DFT results

compound & method & Hirshfeld atomic charge q(Ga) in the product [e] & Hirshfeld atomic charge q(Ge) in the product [e] \\
\hline
gas-phase insertion pathway from GaF$_3$ + GeH$_2$ to Ga(GeH$_2$F)F$_2$ & ωB97X-D3(BJ) & 0.59 & 0.34 \\